First-principles data

When holes in ScTaO4 (P21/c, monoclinic) is calculated with r2SCAN + spin-orbit coupling, the S (600 K, doping 1e+18 cm⁻³) is 693 μV K⁻¹, the S (600 K, doping 1e+19 cm⁻³) is 494 μV K⁻¹, the S (600 K, doping 1e+20 cm⁻³) is 299 μV K⁻¹ and the S (600 K, doping 1e+21 cm⁻³) is 125 μV K⁻¹.
We ran r2SCAN+rVV10 on BaAuSbSe3 (P21/m, monoclinic) (remark: has imaginary modes; without LO-TO splitting) and found that its ω_max(Γ) is 170 cm⁻¹.
We ran r2SCAN and r2SCAN+rVV10 on W2MoSe6 (P-6m2, hexagonal) (remark: signs depend on the cell's orientation) and found that its electro-optic tensor element r22 is 0.27 pm/V.
When spinel CoRh2O4 (absolute temperature 300 K) is calculated with r2SCAN+U, the κ_L is 67 W/(m K), the isotopically pure lattice thermal conductivity is 67 W/(m K), the polycrystalline lattice thermal conductivity (100 nm grain size) is 25 W/(m K), the phonon thermal diffusivity D_ph is 24 mm²/s, the C_V per unit volume is 2.78 MJ/(m³ K) and the heat-capacity-weighted relative anharmonic linewidth (% of phonon frequency) is 0.31.